orthorhombic YOs<sub>2</sub>B<sub>2</sub> [Fddd] by DFT-r2SCAN → theoretical density 11.20 g/cm^3, energy relative to competing phases -44 meV/atom, atomisation energy per atom 7.09 eV/atom, density of states at the Fermi level 0.30 per eV per atom
shandite-type Ni<sub>3</sub>Pb<sub>2</sub>Se<sub>2</sub> by DFT-r2SCAN → theoretical density 9.39 g/cm^3, energy relative to competing phases 115 meV/atom, atomisation energy per atom 3.79 eV/atom, density of states at the Fermi level 0.49 per eV per atom
trigonal CeCrOsO<sub>6</sub> [P-31c] by r2SCAN+U → theoretical density 7.17 g/cm^3
Na2SbBr5 [C2] by r2SCAN+rVV10 → theoretical density 3.78 g/cm^3, energy relative to competing phases 50 meV/atom, atomisation energy per atom 2.74 eV/atom
monoclinic YCrV<sub>2</sub>O<sub>6</sub> [C2/c] by DFT-PBE → theoretical density 5.00 g/cm^3, energy relative to competing phases 123 meV/atom, atomisation energy per atom 6.22 eV/atom
tetragonal CeIr<sub>4</sub>B<sub>4</sub> [P4<sub>2</sub>/n] by DFT-PBE → theoretical density 13.44 g/cm^3, energy relative to competing phases -49 meV/atom, atomisation energy per atom 7.08 eV/atom, density of states at the Fermi level 0.78 per eV per atom
hexagonal KBeAsO<sub>4</sub> [P6<sub>3</sub>] by DFT-r2SCAN → theoretical density 3.31 g/cm^3, atomisation energy per atom 4.79 eV/atom
NaMnTiCl7 [R3] by DFT-PBE → theoretical density 1.68 g/cm^3, energy relative to competing phases 77 meV/atom, atomisation energy per atom 3.49 eV/atom